DFT results

formula & symmetry & case & theory & result \\
\hline
monoclinic Ga2O3 & - & Cr_{Ga} defect, charge +2, spin 1/2, on the Ga site with 4 O at a mean 1.84 Å, about Cs symmetry, nucleus: Ga with 6 O at 1.91 to 2.14 Å, 3.4 Å from the atom with the most spin, mean of 2 alike & DD-PBE0 on HSE06 geometries & quadrupole coupling eQVzz/h of ⁶⁹Ga 24.3 MHz; net spin on the atom (in its Voronoi cell) 0.001 electrons \\
wurtzite GaN & P63mc & Na on Ga's site, charge -1, spin 1/2, about Cs symmetry, nucleus: Ga with 4 N at 1.93 to 1.94 Å, 1.94 Å from the atom with the most spin, mean of 2 alike & r2SCAN on HSE06 geometries & quadrupole coupling eQVzz/h of ⁶⁹Ga 13.3 MHz; net spin on the atom (in its Voronoi cell) -0.007 electrons \\
monoclinic InGaZnO4 & P2/m & Zn_{Ga} defect, Ga and Zn ordered in rows, charge 0, spin 1/2, about Cs symmetry, nucleus: Ga with 5 O at 1.88 to 2.00 Å, 1.94 Å from the atom with the most spin & hybrid DFT (HSE06) & quadrupole coupling eQVzz/h of ⁶⁹Ga 23.3 MHz; field-gradient asymmetry η 0.05; net spin on the atom (in its Voronoi cell) -0.011 electrons; net s spin on the atom (in its PAW sphere) -0.004 electrons; net p spin on the atom (in its PAW sphere) -0.009 electrons; net d spin on the atom (in its PAW sphere) -0.001 electrons \\